DFT results

With GFN1-xTB (tight binding), we obtain for a sheet of WMoS4 (under an in-plane biaxial strain of +0.75%) a hole effective mass (harmonic mean over directions) of 1.087 mₑ, an E(ε) − E(0) of 1.295 meV atom⁻¹ and a mean in-plane stress (σ_xx + σ_yy)/2 (negative in compression) of 0.895 N/m.
With GFN1-xTB (tight binding), we obtain for HfTi3O8 in C222, #21 (uniaxial [010] strain of +2.4%) (remark: doubtful) a hole effective mass (harmonic mean over directions) of 3.893 mₑ.
Calculations on a sheet of scandium(III) telluride with LDA yield a hole effective mass (harmonic mean over directions) of 0.144 mₑ.
With rev-vdW-DF2, we obtain for WMo3Te8 in Imm2, #44 (6 GPa) (remark: doubtful: two programs disagree under rev-vdW-DF2) a hole effective mass (harmonic mean over directions) of 0.733 mₑ.
Calculations on Re2S4Cl5 in P1, #1 with LDA (remark: doubtful) yield a hole effective mass (harmonic mean over directions) of 4.244 mₑ.
With vdW-DF-cx, we obtain for LiSe2NbO7 in Cmcm, #63 a hole effective mass (harmonic mean over directions) of 1.080 mₑ.
Calculations on Na3LiZn2S4 in Imm2, #44 (10 GPa) with LDA yield a hole effective mass (harmonic mean over directions) of 0.663 mₑ.
Calculations on a sheet of W2MoS6 (uniaxial Δa/a_0 = +4.8% at fixed transverse dimensions, with a the shortest lattice vector) with PBEsol yield a hole effective mass (harmonic mean over directions) of 1.945 mₑ, an E(ε) − E(0) of 26.45 meV atom⁻¹ and a 2D uniaxial stress σ (positive in tension) of 5.967 N/m.
Calculations on AlBN2 in R3m (-1% biaxial strain in the (0001) plane) with r2SCAN (remark: doubtful) yield a hole effective mass (harmonic mean over directions) of 0.698 mₑ.
With PBE, we obtain for HgZnS2 in P2, #3 a hole effective mass (harmonic mean over directions) of 0.734 mₑ.
Calculations on GeF4 in I4/mmm (at 2 GPa) with optB88-vdW yield a hole effective mass (harmonic mean over directions) of 2.547 mₑ.
With PBEsol, we obtain for Mg3ZnSe4 in Cmmm, #65 (remark: doubtful) a hole effective mass (harmonic mean over directions) of 0.554 mₑ.
With r2SCAN, we obtain for Ba2SrSi6N2O12 in P3, #143 (6 GPa) a hole effective mass (harmonic mean over directions) of 2.029 mₑ.
Calculations on a sheet of W2MoTe2SSe3 (under an in-plane biaxial strain of -0.75%) with PBE yield a hole effective mass (harmonic mean over directions) of 0.542 mₑ, an E(ε) − E(0) of 1.631 meV atom⁻¹ and a mean in-plane stress (σ_xx + σ_yy)/2 (negative in compression) of -1.006 N/m.
With PBEsol, we obtain for BaSrZrSnO6 in P42/m, #84 (remark: doubtful) a hole effective mass (harmonic mean over directions) of 2.078 mₑ.
With PBEsol, we obtain for Hf5SiN8 in R-3m, #166 (remark: doubtful) a hole effective mass (harmonic mean over directions) of 0.604 mₑ.
Calculations on LiBiSe2 in P4mm, #99 with r2SCAN yield a hole effective mass (harmonic mean over directions) of 0.149 mₑ.
Calculations on NaAgCl2 in P-3m1, #164 with PBE yield a hole effective mass (harmonic mean over directions) of 1.356 mₑ.
Calculations on zinc-blende germanium carbide in F-43m, #216 (-2.25% (110) biaxial strain, out-of-plane dimension fixed) with GLLB-SC yield a hole effective mass (harmonic mean over directions) of 0.369 mₑ.
With WC, we obtain for ScAl3N4 in Pm-3m, #221 a hole effective mass (harmonic mean over directions) of 0.420 mₑ.
With mBJ, we obtain for MgCdZn2S4 in P3m1, #156 ((0001) in-plane biaxial strain of -0.75%) a hole effective mass (harmonic mean over directions) of 0.794 mₑ.
With LDA, we obtain for Ge2SiN4 in I-42d, #122 ((001) in-plane biaxial strain of +2%) (remark: doubtful) a hole effective mass (harmonic mean over directions) of 1.459 mₑ.
Calculations on Si4SSe7 in C2, #5 with PBE yield a hole effective mass (harmonic mean over directions) of 1.090 mₑ.
Calculations on Zn4GeSiO8 in I-4, #82 (uniaxial [100] strain of +1.5%) with PBE (remark: doubtful) yield a hole effective mass (harmonic mean over directions) of 3.104 mₑ.
Calculations on KScTi2O6 in P4/mmm, #123 with r2SCAN yield a hole effective mass (harmonic mean over directions) of 1.162 mₑ.
Calculations on KInSe2 in I-42d, #122 with PBEsol yield a hole effective mass (harmonic mean over directions) of 0.525 mₑ.
With r2SCAN, we obtain for Ga5InN6 in R3, #146 a hole effective mass (harmonic mean over directions) of 0.425 mₑ.
With rev-vdW-DF2, we obtain for Sn4SSe3 in Pm a hole effective mass (harmonic mean over directions) of 0.331 mₑ.
Calculations on Sr2TiSnO6 in I4/m, #87 (uniaxial ε_[001] = +1.5%, ε_⊥ = 0) with PBEsol (remark: doubtful) yield a hole effective mass (harmonic mean over directions) of 1.780 mₑ.
With rev-vdW-DF2, we obtain for Ba2ZrTiO6 in Fm-3m, #225 (uniaxial [110] strain of -1.5%) a hole effective mass (harmonic mean over directions) of 1.147 mₑ.
With GLLB-SC, we obtain for SnPb2SeTe2 in Imm2 (remark: doubtful) a hole effective mass (harmonic mean over directions) of 0.487 mₑ.
With mBJ, we obtain for Mg3N2O8 in P21/c, #14 (remark: doubtful) a hole effective mass (harmonic mean over directions) of 8.486 mₑ.